First-principles data

Task: estimate the optB86b-vdW on r2SCAN geometries result for a tin-for-boron substitution (SnB) in hexagonal TaB<sub>2</sub> (No. 191) (remark: not checked against measurements).
Answer: solution energy of Sn relative to bulk Sn and bulk B 9.06 eV

Q: What does r²SCAN give for germanium in an interstitial position (Ge<sub>i</sub>) in cubic TiC (No. 225) (remark: not checked against measurements; it pushes an atom of C off its site)?
A: The Ge defect formation energy (reference: elemental bulk Ge) is 6.32 eV.

Task: estimate the RPBE on r2SCAN geometries result for a vanadium-for-tantalum substitution in hexagonal Ta<sub>2</sub>AlC (No. 194) (remark: not checked against measurements).
Answer: solution energy of V relative to bulk V and bulk Ta 0.17 eV

Task: estimate the DD-PBE0 on r2SCAN geometries result for an excess Co atom in non-crystalline Y<sub>2</sub>Si<sub>2</sub>O<sub>7</sub> (charge state +2, E<sub>F</sub> at midgap, averaged over the lowest-energy site of each cell) (remark: not checked against measurements; a learned potential made the glass).
Answer: solution energy relative to an isolated Co atom -3.64 eV

Q: What does r²SCAN give for sulfur in an interstitial position (S<sub>i</sub>) in cubic TaC (No. 225) (minimum-energy S_C kick-out configuration, S adjacent to 1 C and 6 Ta, C host atoms displaced from lattice sites, S from S<sub>2</sub> gas) (remark: not checked against measurements; the small cell strains the interstitial, raising its energy)?
A: The energy of solution ΔE<sub>sol</sub> (ZPE not included) is 6.37 eV and the ZPE-corrected solution energy is 6.42 eV.

Q: What does RPBE on r2SCAN geometries give for a gold-for-rhodium substitution (AuRh) in cubic RhAl (No. 221) (remark: not checked against measurements)?
A: The solution energy of Au relative to bulk Au and bulk Rh is 2.30 eV.

Q: What does PBE0-D3(BJ) on r2SCAN+rVV10 geometries give for one Ar atom in Hf<sub>2</sub>Si<sub>2</sub>O<sub>5</sub>N<sub>2</sub> in the amorphous state (most stable location in one simulation box, center-to-nearest-atom distance in undisturbed glass: 3.1 Å, shortest contact: Ar···O 3.12 Å) (remark: not checked against measurements; a learned potential made the glass)?
A: The binding energy of the dissolved species in the host (free gas as zero, negative if bound) is -0.30 eV.

Task: estimate the RPBE on r2SCAN geometries result for a manganese-for-tantalum substitution (MnTa) in tetragonal Ta<sub>4</sub>N<sub>5</sub> (No. 87) (element-rich limits at μ<sub>i</sub> = μ<sub>i</sub>(pure element) or where a vacancy formation energy reaches zero, other compounds neglected) (remark: not checked against measurements).
Answer: solution energy of Mn under Ta-rich conditions, relative to bulk Mn 1.88 eV and solution energy of Mn under N-rich conditions, relative to bulk Mn 0.11 eV

Q: What does r²SCAN give for an excess Zr atom in non-crystalline MoN (starting positions at the largest voids, after relaxation, mean over sites) (remark: not checked against measurements; a learned potential made the glass; the glass settled further at some sites)?
A: The solution energy with respect to elemental bulk Zr is -2.62 eV.

Q: What does r²SCAN give for a potassium-for-niobium substitution (KNb) in tetragonal Nb<sub>4</sub>N<sub>3</sub> (No. 139) (most favorable crystallographically distinct site) (remark: not checked against measurements)?
A: The solution energy of K relative to bulk K and bulk Nb is 4.07 eV.

Task: estimate the r²SCAN result for a platinum-for-osmium substitution (PtOs) in cubic OsAl (No. 221) (remark: not checked against measurements).
Answer: solution energy of Pt relative to bulk Pt and bulk Os -1.70 eV

Task: estimate the PBEsol on r2SCAN geometries result for an interstitial Pb impurity in hydrogenated silicon nitride dielectric (amorphous SiN:H, [H] = 20 at.%) (charge state +1, E<sub>F</sub> at midgap, averaged over the lowest-energy site of each cell) (remark: not checked against measurements; the glass is a bond-switching model; the guest binds to a flaw of the glass in some cells).
Answer: solution energy with respect to elemental bulk Pb 2.05 eV and solution energy relative to an isolated Pb atom -1.30 eV

Q: What does PBEsol on r2SCAN geometries give for an extra Zn atom in amorphous WSi2 (relaxed from the largest voids, mean over sites) (remark: not checked against measurements; a learned potential made the glass; the glass settled further at some sites)?
A: The solution energy with respect to elemental bulk Zn is 0.14 eV.

Q: What does r2SCAN+rVV10 on r2SCAN geometries give for an interstitial Ba in porous organosilicate glass (SiCOH) (methyl:Si ratio 2:3) (charge 0 e, most stable site in each amorphous cell, cell-averaged) (remark: not checked against measurements; the glass is a bond-switching model)?
A: The solution energy with respect to elemental bulk Ba is -0.27 eV and the solution energy relative to an isolated Ba atom is -2.46 eV.

Q: What does PBEsol on r2SCAN geometries give for a lithium-for-silicon substitution (LiSi) in cubic Mo<sub>3</sub>Si (No. 223) (remark: not checked against measurements)?
A: The solution energy of Li relative to bulk Li and bulk Si is 2.22 eV.

Q: What does RPBE on r2SCAN geometries give for Cd on Si's site in TiSi2 (Fddd) (rich limits set by the pure elements or spontaneous vacancies, ignoring other compounds) (remark: not checked against measurements)?
A: The solution energy of Cd under Ti-rich conditions, relative to bulk Cd is 1.51 eV and the solution energy of Cd under Si-rich conditions, relative to bulk Cd is 2.28 eV.

Q: What does PBEsol on r2SCAN geometries give for Bi on Ti's site in TiN (Fm-3m) (rich limits set by the pure elements or spontaneous vacancies, ignoring other compounds) (remark: not checked against measurements)?
A: The solution energy of Bi under Ti-rich conditions, relative to bulk Bi is 8.53 eV and the solution energy of Bi under N-rich conditions, relative to bulk Bi is 5.99 eV.

Q: What does HSE06 on r2SCAN geometries give for an extra Rh atom in amorphous LaAlO3 (charge +2, Fermi level at mid-gap, mean over cells' lowest sites) (remark: not checked against measurements; a learned potential made the glass)?
A: The solution energy relative to an isolated Rh atom is -2.66 eV.

Task: estimate the optB86b-vdW on r2SCAN geometries result for a cadmium-for-nickel substitution (CdNi) in cubic Ni<sub>3</sub>Si (No. 221) (remark: not checked against measurements).
Answer: solution energy of Cd relative to bulk Cd and bulk Ni 1.96 eV

Task: estimate the optB86b-vdW on r2SCAN geometries result for V on Ni's site in Ni2Al3 (P-3m1) (rich limits set by the pure elements or spontaneous vacancies, ignoring other compounds) (remark: not checked against measurements).
Answer: solution energy of V under Ni-rich conditions, relative to bulk V 2.91 eV and solution energy of V under Al-rich conditions, relative to bulk V 1.36 eV

Task: estimate the HSE06 on r2SCAN geometries result for interstitial Ag in OH-containing a-SiO<sub>2</sub> at one OH group per six Si (charge 0 e, most stable site in each amorphous cell, cell-averaged) (remark: not checked against measurements; the glass is a bond-switching model; the glass settled further in some cells).
Answer: solution energy relative to an isolated Ag atom 0.09 eV

Q: What does PBEsol on r2SCAN geometries give for La on Hf's site in HfN (Fm-3m) (remark: not checked against measurements)?
A: The solution energy of La relative to bulk La and bulk Hf is 2.15 eV.

Task: estimate the r²SCAN result for Sc on Al's site in AuAl2 (Fm-3m) (rich limits set by the pure elements or spontaneous vacancies, ignoring other compounds) (remark: not checked against measurements).
Answer: solution energy of Sc under Au-rich conditions, relative to bulk Sc -0.90 eV and solution energy of Sc under Al-rich conditions, relative to bulk Sc -0.17 eV

Q: What does r²SCAN give for a zirconium-for-aluminum substitution (ZrAl) in cubic RuAl (No. 221) (element-rich limits at μ<sub>i</sub> = μ<sub>i</sub>(pure element) or where a vacancy formation energy reaches zero, other compounds neglected) (remark: not checked against measurements)?
A: The solution energy of Zr under Ru-rich conditions, relative to bulk Zr is -1.43 eV and the solution energy of Zr under Al-rich conditions, relative to bulk Zr is -0.01 eV.

Q: What does r²SCAN give for a zirconium-for-aluminum substitution (ZrAl) in cubic PtAl<sub>2</sub> (No. 225) (remark: not checked against measurements)?
A: The solution energy of Zr relative to bulk Zr and bulk Al is 0.47 eV.

Task: estimate the optB86b-vdW on r2SCAN geometries result for an aluminum-for-nitrogen substitution (AlN) in hexagonal TaN (No. 189) (remark: not checked against measurements; may not be converged with the cell's size).
Answer: Al impurity formation energy, referenced to bulk Al and N<sub>2</sub> 8.83 eV

Q: What does RPBE on r2SCAN geometries give for Be on C's site in Mo2C (Pbcn) (remark: not checked against measurements)?
A: The Be impurity formation energy, referenced to bulk Be and diamond is 1.92 eV.

Task: estimate the RPBE on r2SCAN geometries result for a zinc-for-molybdenum substitution (ZnMo) in hexagonal MoC (No. 187) (remark: not checked against measurements).
Answer: solution energy of Zn relative to bulk Zn and bulk Mo 4.10 eV

Q: What does HSE06 on r2SCAN geometries give for an excess In atom in non-crystalline Zr<sub>2</sub>Al<sub>2</sub>O<sub>7</sub> (charge state +1, E<sub>F</sub> at midgap, averaged over the lowest-energy site of each cell) (remark: not checked against measurements; a learned potential made the glass)?
A: The solution energy relative to an isolated In atom is -0.91 eV.

Task: estimate the RPBE on rescaled r2SCAN geometries result for fluorine in an interstitial position (F<sub>i</sub>) in cubic ZrC (No. 225) (energetically most favorable site, F supplied by HF precursor, H<sub>2</sub> given off) (remark: not checked against measurements).
Answer: energy of solution ΔE<sub>sol</sub> (ZPE not included) 2.32 eV and E<sub>sol</sub> incl. r2SCAN ZPE 2.26 eV

Q: What does PBEsol on r2SCAN geometries give for a niobium-for-cobalt substitution (NbCo) in cubic CoSi<sub>2</sub> (No. 225) (remark: not checked against measurements)?
A: The solution energy of Nb relative to bulk Nb and bulk Co is 2.90 eV.

Q: What does RPBE on rescaled r2SCAN geometries give for the V_W–F complex in tetragonal WSi<sub>2</sub> (No. 139) (F neighboring 1 Si, incl. W vacancy formation, μ_F from HF with H<sub>2</sub> as product, μ_W from pure W) (remark: not checked against measurements; vacancy energies converge slowly with the cell's size in this crystal)?
A: The energy of solution ΔE<sub>sol</sub> (ZPE not included) is 4.40 eV and the E<sub>sol</sub> incl. r2SCAN ZPE is 4.35 eV.